Computed values

formula  symmetry  system  theory  remark  largest shift of a host atom [Å]
tetragonal SrRu2P2  I4/mmm, tetragonal  neutral boron at an interstitial site (B_i), 25-atom cell  DFT (r2SCAN)  -  0.079
rhombohedral SnGe  R3m, rhombohedral  neutral native germanium interstitial (Ge_i), 32-atom cell  DFT (r2SCAN)  -  2.042
orthorhombic CaSn2Bi2  Cmcm, orthorhombic  neutral native bismuth interstitial (Bi_i), 30-atom cell  DFT (r2SCAN)  -  3.480
trigonal Ni4Ag3In3  P-3m1, trigonal  neutral native nickel interstitial (Ni_i), 30-atom cell  DFT (r2SCAN)  -  0.188
Rh  Fm-3m  neutral H interstitial, 27-atom cell  DFT (r2SCAN)  -  0.038
monoclinic MgLu2TiO6  P21/c, monoclinic  neutral lithium at an interstitial site (Li_i), 40-atom cell  DFT (r2SCAN)  -  0.290
rhombohedral Ta7Mo  R-3m, rhombohedral  neutral tantalum-on-molybdenum antisite (Ta_Mo), 32-atom cell  DFT (r2SCAN)  -  0.058
Nb4VN5  P-6m2  neutral H interstitial, 40-atom cell  DFT (r2SCAN)  -  0.044
Ba3In3Ga2  P63/mmc  neutral In vacancy, 32-atom cell  DFT (r2SCAN)  -  0.190
cubic HfRh2Zn  Fm-3m, cubic  neutral hydrogen at an interstitial site (H_i), 32-atom cell  DFT (r2SCAN)  -  0.121
triclinic CsAg3Br6  P1, triclinic  neutral native silver interstitial (Ag_i), 30-atom cell  DFT (r2SCAN)  -  0.242
tetragonal Nb2Cr  I4/mmm, tetragonal  neutral hydrogen at an interstitial site (H_i), 27-atom cell  DFT (r2SCAN)  -  0.102
orthorhombic Pb4SnTe5  Immm, orthorhombic  neutral copper at an interstitial site (Cu_i), 30-atom cell  DFT (r2SCAN)  -  0.256
Ba3YSb3  C2/c  neutral Sb vacancy (next to 2 Y), 28-atom cell  DFT (r2SCAN)  -  0.225
tetragonal TiCuAl6  P4/mmm, tetragonal  neutral boron at an interstitial site (B_i), 32-atom cell  DFT (r2SCAN)  -  0.632
LaIr6Sn4  P-6m2  neutral Ar interstitial, 33-atom cell  DFT (r2SCAN)  -  1.760
CdZn2Se3  I-4m2  neutral Cd interstitial, 30-atom cell  hybrid DFT (HSE06)  -  0.250
monoclinic Mg2CdHg4Te7  Cm, monoclinic  neutral native tellurium interstitial (Te_i), 42-atom cell  DFT (r2SCAN)  -  1.373
trigonal Ti4V2C3N3  P3m1, trigonal  neutral carbon-on-nitrogen antisite (C_N) (site 2 of 3), 48-atom cell  DFT (r2SCAN)  doubtful: the cells may differ in a second way, such as a distortion that only some of them made, so their differences needn't come from the stated change  0.075
trigonal PdNi3In6  P3m1, trigonal  neutral carbon at an interstitial site (C_i), 30-atom cell  DFT (r2SCAN)  -  0.677
tetragonal ZrPdIn2  P4/mmm, tetragonal  neutral native indium interstitial (In_i), 32-atom cell  DFT (r2SCAN)  -  1.222
orthorhombic GST-124 (GeSb2Te4)  Pbam, orthorhombic  neutral native tellurium interstitial (Te_i), 28-atom cell  r²SCAN+rVV10  -  0.388
orthorhombic In5Al  Cmmm, orthorhombic  neutral hydrogen at an interstitial site (H_i), 36-atom cell  DFT (r2SCAN)  doubtful: the cells may differ in a second way, such as a distortion that only some of them made, so their differences needn't come from the stated change  1.056
tetragonal Y2Ni4SnGe3  P-4m2, tetragonal  neutral native germanium interstitial (Ge_i), 30-atom cell  DFT (r2SCAN)  -  1.129